Calculations on As_O in monoclinic HfO2 (space group P21/c, No. 14) (at the 4e position, surrounded by 3 hafnium and 1 oxygen atoms averaging 2.19 Å away) with DD-RSH-CAM yield a minimum As–Hf interatomic distance in charge state -1 of 2.44 angstrom and a Δr(As) from the lattice site, q = -1 of 0.96 angstrom.